Computed values

DFT (LDA) predicts that Na2ClI (I-42d, tetragonal) has a reciprocal of the direction-averaged inverse hole effective mass of 6.146 mₑ.
revTPSS predicts that Sr3ZnN2O (P4/mmm, tetragonal) has a reciprocal of the direction-averaged inverse hole effective mass of 0.645 mₑ.